Calculated properties

- orthorhombic KAs (001) surface [P212121], d_slab = 5.8 Å: HISS calculated E_g^dir 1.491 eV
- monoclinic ScSbSe2Te [Cm], two-dimensional structure, 2 monolayers: HSE06+D3 calculated E_g^dir 0.588 eV